DFT results

## TaNb6Al (R-3m)
isotropic Eliashberg theory in r2SCAN results
superconducting transition temperature from isotropic Eliashberg theory: 9.8 K

## YB3O6 (R3)
hybrid DFT (HSE06) results
magnetic moment per atom: 0.0 μB/atom

## AgGaSnSiP4 (I-4), temperature: 300, grain: 50
DFT (r2SCAN) results
largest principal value of the r2SCAN BTE lattice thermal conductivity tensor at 300 K: 15.34 W/m-K
isotope-pure κph at T = 300 K, averaged over directions (BTE, r2SCAN): 15.27 W/m-K
Γ_4ph/Γ_total of heat-carrying phonons at 300 K (r2SCAN, BTE): 9.7 %
mean free path above which phonons carry half of the heat at 300 K (Boltzmann transport, r²SCAN): 453.3 nm
κph,a (300 K, r2SCAN BTE): 15.34 W/m-K
κL along b at 300 K (r2SCAN, phonon BTE): 15.34 W/m-K

## NaLi3Be2F8 (Pmma)
DFT (r2SCAN) results
volume: 10 Å^3/atom

## BaNd2PdO5 (P4/mbm)
DFT (r2SCAN) results
bulk modulus K: 134 GPa

## Sr3Ga2As4 (C2/c)
r2SCANh results
calculated band gap: 1.5 eV

## Tl2O (P6_3mc)
rev-vdW-DF2 results
calculated band gap: 0.6 eV

## Sc3S4 (I4/mmm)
DFT (r2SCAN) results
volume: 20 Å^3/atom

## Ti7O13 (P-1)
r2SCAN+U results
lowest optical phonon frequency: 103 cm^-1

## GaAlN2 (P3m1)
hybrid DFT (HSE06) results
volume: 11 Å^3/atom

## YAl7N8 (P3m1)
DFT (r2SCAN) results
hydrostatic piezoelectric coefficient dh: 1.0 pC/N
lowest eigenvalue of the piezoelectric strain tensor d_3jk (field along polar axis 3): -2.7 pC/N
max. piezoelectric shear coefficient d_shear: 8.6 pC/N
highest piezoelectric coupling k² for thickness-shear vibration: 8.4 %
piezoelectric sensing figure of merit of a clamped film: 11.6 GV/m

## La2PtP2 (Pnma)
DFT (r2SCAN) results
mass per unit volume: 7.30 g/cc
ΔE vs. competing phases: 110 meV atom⁻¹
crystal binding energy relative to isolated atoms: 5.62 eV/atom
DOS at the Fermi level: 0.08 per eV per atom

## Pt2SnO6 (Pnnm)
DFT (r2SCAN) results
calculated band gap: 1.0 eV

## BeAl2GeN4 (I-42m), temperature: 300
Boltzmann equation in PET-MAD, on a structure that the potential relaxed and DFT didn't results
mean phonon thermal conductivity κph at 300 K from the Peierls-Boltzmann equation with a learned interatomic potential: 89.43 W/m-K
largest principal value of the lattice thermal conductivity tensor at 300 K (machine learning interatomic potential, phonon BTE): 91.84 W/m-K
LTC in the most thermally resistive direction at 300 K from the phonon Boltzmann equation with MLIP force constants: 84.59 W/m-K
κL anisotropy (max/min) at 300 K from the phonon BTE with an ML potential: 1.09
directionally averaged lattice thermal conductivity κL of the isotopically pure crystal at 300 K from the phonon BTE with an ML potential: 98.87 W/m-K
mean relative phonon linewidth at 300 K (BTE, machine-learning potential): 0.24 %

## TaW4H (Cmcm)
r2SCAN+D4 results
formation energy: 0.1 eV/atom

## WRe2N (P-6m2)
DFT (r2SCAN) results
volume: 13 Å^3/atom